rev-vdW-DF2 predicts that ordered YAs0.5P0.5 [P4/mmm] (remark: doubtful: it includes the strain energy of another functional's geometry) has an energy of mixing from YAs and YP in the Fm-3m structure of 10.60 meV/atom.